Simulation summary

an O vacancy with added N near the interface of amorphous Al2O3 on amorphous InGaZnO4, 1.6 Å into the amorphous InGaZnO4 from interface 2 by HSE06 (remark: one site in one model; not checked against measurements) → E_bind of N (isolated-atom reference, positive = stable against loss of the atom), same charge 0 with and without the atom 3.58 eV
N-decorated O vacancy near the interface of amorphous SiO₂ on amorphous InGaZnO₄, distance from interface 1 into the amorphous InGaZnO₄: 6.4 Å by r2SCAN (remark: one site in one model; not checked against measurements) → E_bind of N (isolated-atom reference, positive = stable against loss of the atom), same charge 0 with and without the atom 4.07 eV